Task: estimate the r²SCAN+rVV10 result for the reaction O-H* + MoO2Br2 → O-MoO2Br* + HBr at a full inhibitor layer of aniline (bound by aniline + OH* → C6H6N* + H2O; 4.5 per nm²) on a-Al2O3 with a surface OH coverage of 7.2 per nm² (A = 1.11 nm² per cell) (remark: one patch of a glass that a learned potential made; the slab has a lower form).
Answer: q_B(reacting O, TS) from Bader charge analysis -1.48 e, q_B(reacting H, TS) from Bader charge analysis 0.31 e, q_B(reacting Mo, TS) from Bader charge analysis 2.45 e and q_B(reacting Br, TS) from Bader charge analysis -0.38 e

Q: What does r²SCAN+rVV10 give for the reaction O-H* + SiH2(NEt2)2 → O-SiH2(NEt2)* + HNEt2 (SiH2(NEt2)2 = bis(diethylamino)silane) at a full inhibitor layer of (dimethylamino)trimethylsilane (bound by SiMe3(NMe2) + H* → SiC3H9* + C2H7N; 2.8 per nm²), less one molecule per cell, on a-SiO2 with a surface OH coverage of 4.1 per nm² (A = 1.45 nm² per cell) (remark: one patch of a glass that a learned potential made; the slab has a lower form)?
A: The q_B(reacting O, TS) from Bader charge analysis is -1.57 e, the q_B(reacting H, TS) from Bader charge analysis is 0.53 e, the q_B(reacting Si, TS) from Bader charge analysis is 2.98 e and the q_B(reacting N, TS) from Bader charge analysis is -1.39 e.